(11-20) ScAlO3 surface (R3c), against: InP
functional: band alignment (HSE06, as a correction to r2SCAN)
HSE06 conduction band offset relative to InP: 2.83 eV
HSE06 hole injection barrier from InP: 2.47 eV
HSE06 min(CBO, VBO) vs. InP: 2.47 eV